We ran r2SCAN+rVV10 on the etch step (*O)3Zr(OH) + HF(g) + H2O(g) → (*O)3ZrF + H2O(g) + H2O(g) (HF replacing OH, with H2O as the proton's relay; Zr in place of the reacting Si atom) on SiO2(101) surface in the α-cristobalite phase with a silanol number of 4.9 OH/nm² (single silanols) (cell area 1.63 nm²) (remark: a lower adsorbed state, with the proton already passed, may exist) and found that its ΔZPE for co-adsorption of both molecules prior to reaction is 0.19 eV. We ran PBE0-D3(BJ)//ωB97X-D3(BJ) on the removal of NCO from gaseous B(NCO)3 to leave B(NCO)2 (remark: not checked against measurements) and found that its energy required to break the bond at T = 0 K is 5.54 eV. We ran rev-vdW-DF2//r2SCAN+rVV10 on the reaction Sn* + 4 F* + 4 Sn(acac)2(g) → Sn vacancy + Sn(acac)4(g) + 4 SnF(acac)(g) at a top Sn atom (originally bonded to 5 O and 1 F) on fluorinated rutile SnO2 (110) facet with 9.3 × 10¹⁴ F atoms/cm² (1.29 nm² supercell) (remark: r2SCAN+rVV10 missed its lab check on which materials etch; sensitive to the slab's thickness) and found that its overall reaction energy, normalized per atom removed is 4.23 eV. When the reaction Hacac → acac* + H* (by O-H scission, opening one of the surface's Si-N bonds; Hacac = acetylacetone (enol)) on β-Si3N4(0001) slab carrying 6.0 OH and 6.0 NH surface groups per nm² (at a gas pressure of 10 Pa, in a 1.50 nm² simulation cell) is calculated with transition-state theory on ωB97M-V//r2SCAN+rVV10 (remark: r2SCAN+rVV10 missed its lab check on sticking probabilities; the product can fall back, so it assumes a further step that takes 1 s; the slab has a lower form; with estimated vibrations), the log10(net TOF / s⁻¹) at 150 °C, without competing reactions is -22.2, the log10(net TOF / s⁻¹) at 250 °C, without competing reactions is -20.7, the log10(net TOF / s⁻¹) at 350 °C, without competing reactions is -19.7 and the log10(net TOF / s⁻¹) at 450 °C, without competing reactions is -19.0. We ran HSE06 on r2SCAN+rVV10 geometries on antipolar Pbca-ZrO2 with 3.12% of the host cations replaced by strontium and 1.56% of the oxygen sites left vacant to compensate (polar-phase (111) in-plane lattice, ε_∥ = +2%, this phase in its lowest-energy epitaxial orientation, single quasirandom Zr31SrO63 supercell) (remark: not checked against measurements) and found that its energy difference from the polar Pca2_1 film, E − E_film(Pca2_1) is 2.5 meV per formula unit. When a free-standing (112) nanofilm (thickness 1.12 nm) of tantalum monoarsenide (I41md) (thickness: 10 atomic layers, surfaces: nonequivalent, top termination: Ta) is calculated with DFT (r2SCAN) (remark: not checked against measurements; magnetic here, unlike the bulk, perhaps spuriously), the E − E_bulk per atom at 0 K is 0.373 eV/atom and the (E − E_bulk)/A at 0 K (A the nominal surface area) is 1.93 J m-2. We ran binary-encounter-Bethe (BEB) theory on Hartree-Fock orbitals with an ωB97M-V threshold on gaseous CuCp(thf) (name: (cyclopentadienyl)(tetrahydrofuran)copper) (remark: not checked against measurements; Hartree-Fock's electronic state may differ from DFT's) and found that its maximum total EI cross section is 24.9 Å² and its electron ionization (EI) cross-section peak energy is 84 eV. We ran DFT (r2SCAN) on an O atom (of a hydroxyl; neighbours Ga at 1.87 Å (which has 4 O), In at 2.21 Å (6 O); H at 0.964 Å; 0.96 Å from the defect) at interstitial H (charge +1; as a hydroxyl; nearest metals Ga at 2.4 Å, In at 2.7 Å, Ga at 3.3 Å, Zn at 3.5 Å and Ga at 3.7 Å) in a-InGaZnO4 at a low density of 4.75 g/cm³ (remark: such values missed their lab check; a learned potential made the glass; the sign means little, as η is near 1) and found that its ¹⁷O quadrupole coupling constant (C_Q) is 7.46 MHz and its quadrupolar asymmetry parameter η_Q is 0.92. When glide on (111) with slip vector 1/6[11-2] in indium monoarsenide (F-43m) (glide set, 2% biaxial tensile strain in the slip plane) is calculated with DFT (r2SCAN), the Burgers vector magnitude of the slip is 2.544 Å. When zinc in an interstitial position in ordered Ge0.25Si0.75 (P-4m2) (chemically ordered alloy) is calculated with hybrid DFT (HSE06), the nearest-neighbour Zn–Si distance, charge state +2 is 2.49 Å and the nearest-neighbour Zn–Si distance, charge state 0 is 2.45 Å. We ran r2SCAN+rVV10//rev-vdW-DF2 on cyclo[CH2CH2CH2CH2CH2CH2CH2CH] adsorbed on Al/Ir-terminated IrAl(110) (remark: the same calculation in rev-vdW-DF2 missed its lab check) and found that its formation energy w.r.t. CH4(g) + H2(g) is 6.04 eV. When an arsenic interstitial in zincblende gallium monoarsenide (charge +1, atom: Ga with 3 As at 2.30 to 2.37 Å, 2.3 Å from the defect) is calculated with r2SCAN ΔSCF (remark: such values missed their lab check, which had only other elements; one k-point can split like atoms by about 0.3 eV), the Ga 2p core-level binding energy shift from the defect-free crystal is 0.47 eV, the initial-state contribution to the Ga 2p core-level shift relative to the perfect crystal is 0.56 eV and the core-hole screening component of the gallium 2p XPS chemical shift vs. the defect-free crystal is -0.09 eV. When dichlorobis(cyclopentadienyl)hafnium adsorbed on a full inhibitor layer of (dimethylamino)trimethylsilane (bound by SiMe3(NMe2) → SiC5H14N* + ½ H2; 2.0 per nm²) on bare W(110) (1.48 nm² cell) is calculated with rev-vdW-DF2//r2SCAN+rVV10 (remark: not checked against measurements), the ΔE_ads for the molecularly adsorbed state (negative = stable) is -0.50 eV. We ran DFT (PBEsol) on t-phase Hf0.5Zr0.5O2 (P42/nmc) with 6.25% Gd (cation-site basis) and 1.56% compensating O vacancies (O-site basis) (fully relaxed, single Hf15Zr15Gd2O63 SQS) (remark: not checked against measurements) and found that its min(a_pc, b_pc, c_pc) is 5.086 Å, its intermediate edge length of the pseudocubic cell is 5.094 Å and its largest of the three pseudocubic cell lengths is 5.159 Å. We ran optB88-vdW//rev-vdW-DF2 on the reaction Ni(iPr-dad)* → Ni* + iPr-dad* on Ni/Si-terminated NiSi(111) (iPr-dad: 1,4-diisopropyl-1,4-diazabutadiene) (remark: the same calculation in rev-vdW-DF2 missed its lab check; the barrier may be too low, as DFT didn't follow the whole path; the barrier may be far too high, as the path may not begin at the reactant's lowest pose) and found that its activation barrier relative to the adsorbed reactant is 1.00 eV. We ran HISS on interstitial O near the a-SiO2/a-InGaZnO4 interface (d = 3.0 Å from interface 2 into a-InGaZnO4, first shell: 1 In / 1 O (charge +1), 3 In (charge -2)) (remark: one site in one model; includes a wider rearrangement of the stack; not converged with the cell's size; its depth differs with its charge; the same calculation in HSE06 missed its lab check) and found that its effective correlation energy U_eff at charge state -1 is -1.75 eV. We ran binary-encounter-Bethe (BEB) theory on Hartree-Fock orbitals with an ωB97M-V threshold on gaseous InCl(AsH3) (name: (arsine)chloroindium) (remark: not checked against measurements) and found that its total electron-impact ionization cross section at 70 eV is 12.8 Å², its total electron-impact ionization cross section at 100 eV is 12.0 Å², its total electron-impact ionization cross section at 200 eV is 9.25 Å², its total electron-impact ionization cross section at 500 eV is 5.39 Å² and its total electron-impact ionization cross section at 1000 eV is 3.27 Å². When gaseous Si(GeH3)(OMe)3 (name: (germyl)trimethoxysilane) is calculated with B2GP-PLYP-D3(BJ)//ωB97X-D3(BJ) (remark: not checked against measurements), the IE_v is 9.60 eV and the IP_ad is 8.42 eV. We ran HSE06 on r2SCAN geometries on an O atom (bonded to 3 In and 1 Ga; 2.67 Å from the defect) at interstitial H (charge -1; as a hydroxyl; nearest metals In at 2.6 Å, Zn at 2.6 Å, In at 2.6 Å, In at 2.6 Å and Zn at 2.7 Å) in amorphous In-Ga-Zn oxide (In:Ga:Zn = 2:1:1) (remark: such values missed their lab check; a learned potential made the glass; it may ionize in a larger cell; metals trap two of the electrons, and in HSE06 such forms are almost never as stable as charge +1) and found that its ¹⁷O quadrupole coupling constant (C_Q) is 3.16 MHz. We ran PBEsol on HSE06 geometries on a vacancy of C next to a vacancy of Si in 3C-SiC (F-43m) (3C polytype, charge 0, spin 1, about C3v symmetry, nucleus: Si with 4 C at 1.88 to 1.89 Å, 4.67 Å from the atom with the most spin, mean of 6 alike) (remark: the isotropic part lacks core polarization) and found that its isotropic hyperfine interaction with the ²⁹Si nucleus is -2.10 MHz and its ²⁹Si anisotropic hyperfine parameter b (with A∥ = a + 2b) is -0.49 MHz. We ran scalar-relativistic CCSD(T) on an isolated pair of neutral K and Cu atoms (lowest electronic state found, relative to the separate atoms) (remark: not checked against measurements) and found that its pair potential V(r) at r = 0.5 Å is 1050.0 eV, its pair potential V(r) at r = 0.6 Å is 556.8 eV, its pair potential V(r) at r = 0.7 Å is 306.7 eV, its pair potential V(r) at r = 0.8 Å is 180.5 eV, its pair potential V(r) at r = 0.9 Å is 112.3 eV and its pair potential V(r) at r = 1 Å is 72.06 eV. We ran hybrid DFT (HSE06) on a nickel-on-aluminum substitution in rhombohedral aluminium trifluoride and found that its nearest-neighbour Ni–F distance, charge state +1 is 1.76 Å, its off-center displacement of Ni (charge state +1) is 0.00 Å, its nearest-neighbour Ni–F distance, charge state 0 is 1.87 Å, its off-center displacement of Ni (charge state 0) is 0.00 Å, its nearest-neighbour Ni–F distance, charge state -1 is 1.95 Å and its off-center displacement of Ni (charge state -1) is 0.00 Å. When the CHNH2* → CNH2* + H* step on the Si-terminated RhSi(011) slab (MnP prototype, axes b < a < c) is calculated with harmonic transition-state theory on rev-vdW-DF2 (remark: this method missed its lab check on barriers), the log10(k_1/s⁻¹), forward step, T = 200 °C is -1.3, the log10(k_1/s⁻¹), forward step, T = 300 °C is 1.2, the log10(k_1/s⁻¹), forward step, T = 400 °C is 2.9 and the log10 of the reverse rate coefficient in s⁻¹ per surface site at 300 °C, for unit coverages of the reacting species is 5.6. We ran r2SCAN+rVV10 on a 2-atom iridium nucleus on the clean ZrN(100) surface (most stable horizontal arrangement) and found that its shortest Ir-Ir internuclear distance in the cluster is 2.64 Å, its minimum distance to surface N atoms is 1.97 Å, its sum of the Bader charges of the cluster atoms is -1.56 e, its cluster-projected net spin moment, Hirshfeld scheme is 0.6 μB and its metal–support adhesion energy of the whole cluster, with the free cluster held in its adsorbed shape (positive if bound) is 9.04 eV.